Formula, Symmetry, Case, Functional, Remark, Result, expt.
Li2MnO2F, Cc, -, MACE-MPA-0 (machine-learned potential), -, average volume per atom 9 Å3/atom, -
ilmenite-type MnNiO3, R-3, "(0001) surface, 18.2 Å film", PBE, not the ground state; doubtful, specific surface energy 0.3 J/m2, -
Ga4Al2As5N, Pm, "neutral As-on-Ga antisite (site 1 of 4), 24-atom cell, from the pure elements", r2SCAN, -, E_f 2.0 eV, -
NaBiS2, Fdd2, "(010)-oriented surface, 8.8 Å thick film", PBE, -, average nearest-neighbour interatomic distance 2.675 Å; vertical distance between the film's topmost and bottommost nuclei 5.959 Å; min. internuclear distance 2.514 Å, -
α-Sn, -, "(111)-oriented surface, 15.1 Å thick hydrogen-passivated film", r2SCAN, -, γ (relative to bulk and molecular H2) 0.409 J/m2, -
ordered CdS0.1Se0.9, P1, "neutral Se vacancy (V_Se) (site 6 of 9), 40-atom host supercell", PBE0@PBE, -, calculated width of the largest electronic gap close to EF 2.437 eV; calculated E_LUMO − E_HOMO 2.437 eV, -
ordered CdS0.5Te0.5, P-4m2, -, Stillinger-Weber (force field), -, average volume per atom 29 Å3/atom, -
L12 YAl3, Pm-3m, "Ca substituting for Y, 25% Ca", WC, -, DOS near EF (about ±0.4 eV) 0.318 states/eV per atom, -
Hf5ZrN6, C2/m, -, MACE-MPA-0 (machine-learned potential), without LO-TO splitting, maximum zone-center phonon frequency (no LO-TO splitting) 487 1/cm, -
FeAs2, Pnnm, "neutral H interstitial, 24-atom cell", PBEsol, -, net μ_spin per cell 0.983 Bohr magnetons; highest spin moment of any atom 0.312 Bohr magnetons, -
BiSbTe3, C2/m, -, PBE+D3(BJ), -, average volume per atom 33 Å3/atom, -
W2B, I4/mcm, "neutral W vacancy, 24-atom cell", vdW-DF-cx, -, DOS near EF (about ±0.4 eV) 0.490 states/eV per atom, -
Fe2Ni3, C2/m, -, EAM (force field), -, B0 176 GPa, -
alpha-MoB2, -, "(11-20)-oriented surface, 4.5 Å thick film", rev-vdW-DF2, doubtful: it includes the strain energy of another functional's geometry, specific surface energy 2.6 J/m2, -
ZrRu2, P63/mmc, "(10-10)-oriented surface, 13.3 Å thick film", PBE, -, work function Φ 3.3 eV, -
WSSe, -, isolated sheet, r2SCAN, doubtful, E_vac − E_VBM 5.2 eV, -
Au5Sb, R32, "neutral Sb vacancy, 24-atom cell", PBEsol, doubtful, DOS near EF (about ±0.4 eV) 0.323 states/eV per atom, -
K3TaNb2O9, Amm2, "neutral K vacancy (V_K) (site 1 of 2), 30-atom host supercell", PBEsol, -, average outward movement of the atoms coordinating the defect site 0.026 Å; largest atomic shift in the host crystal 0.040 Å, -
ordered Al0.125In0.125Ga0.75As, Pm, -, MACE-MPA-0 (machine-learned potential), -, B0 62 GPa, -
Mn3FeCo4P4, Pm, -, SevenNet-l3i5 (machine-learned potential), -, E_form -0.6 eV/atom, -
ZrO2, Pca21, "(100)-oriented surface, 10.6 Å thick film", PBE, -, electron affinity 3.3 eV, ZrO2 (phase not stated): electron affinity = 2.5 eV
corundum V2O3, -, "(0001)-oriented surface, 4.7 Å thick film", PBEsol, -, magnetic moment per atom 0.8 μB per atom, -
CdSiBi2, I-42d, "(110)-oriented surface, 4.6 Å thick film", PBEsol, -, E_vac − E_VBM 4.6 eV, -
rhombohedral perovskite LaGaO3, -, "(11-20)-oriented surface, 11.2 Å thick film", PBE, -, specific surface energy 0.9 J/m2, -